alpha-Al2O3 (space group R-3c), Cl on O's site next to Cl on O's site, charge +1, spin 1/2, about C1 symmetry, nucleus: O with 4 Al at 1.84 to 1.97 Å, 2.6 Å from the atom with the most spin; r2SCAN on HSE06 geometries (remark: this charge is never the stable one; in a test radical the isotropic part was over 25% off the all-electron value); ¹⁷O isotropic hyperfine coupling constant: -134 MHz; anisotropic part b of the ¹⁷O hyperfine interaction (A∥ = a_iso + 2b): -12.4 MHz
m-hafnium oxide, Sn-Lu pair (Sn_Hf–Lu_Hf), charge 0, spin 1/2, about C1 symmetry, nucleus: O with 3 Hf at 2.05 to 2.13 Å, 2.76 Å from the atom with the most spin; r2SCAN on HSE06 geometries (remark: in a test radical the isotropic part was over 25% off the all-electron value); ¹⁷O isotropic hyperfine coupling constant: -4.42 MHz; anisotropic part b of the ¹⁷O hyperfine interaction (A∥ = a_iso + 2b): -5.14 MHz
monoclinic zirconia (space group P2₁/c), Rh-for-Zr substitution (Rh_Zr), charge +2, spin 3/2, about C1 symmetry, nucleus: O with 3 Zr at 2.18 to 2.25 Å and 1 O at 2.49 Å, 2.87 Å from the atom with the most spin; DD-PBE0 on HSE06 geometries (remark: a lower, rearranged state exists); ¹⁷O isotropic hyperfine coupling constant: -14.7 MHz; anisotropic part b of the ¹⁷O hyperfine interaction (A∥ = a_iso + 2b): -39.6 MHz; ¹⁷O quadrupolar coupling constant CQ: -12.7 MHz; site spin magnetisation (Voronoi-cell integration): 0.774 electrons
C-type yttrium oxide, Zr-for-Y substitution (Zr_Y), charge 0, spin 1/2, on the Y site with 6 O at a mean 2.28 Å, about C3 symmetry, nucleus: O with 1 Zr at 2.17 Å and 3 Y at 2.26 to 2.32 Å, 2.17 Å from the atom with the most spin, mean of 3 alike; HSE06; ¹⁷O isotropic hyperfine coupling constant: -6.54 MHz; anisotropic part b of the ¹⁷O hyperfine interaction (A∥ = a_iso + 2b): -3.64 MHz; ¹⁷O quadrupolar coupling constant CQ: -0.91 MHz; EFG asymmetry (Vxx − Vyy)/Vzz: 0.49; site spin magnetisation (Voronoi-cell integration): 0.058 electrons; spin-up minus spin-down s occupation in the atom's PAW sphere: 0.001 electrons
HZO (space group Pc), H-Sc pair (Hᵢ–Sc_Hf), polar orthorhombic phase, Hf and Zr in alternate (001) planes, charge +1, spin 1/2, about C1 symmetry, nucleus: O with 1 Hf at 2.03 Å, 1 Sc at 2.11 Å and 1 Zr at 2.16 Å, 2.65 Å from the atom with the most spin; PBEsol on HSE06 geometries; ¹⁷O isotropic hyperfine coupling constant: -7.34 MHz; anisotropic part b of the ¹⁷O hyperfine interaction (A∥ = a_iso + 2b): -17.4 MHz; site spin magnetisation (Voronoi-cell integration): 0.112 electrons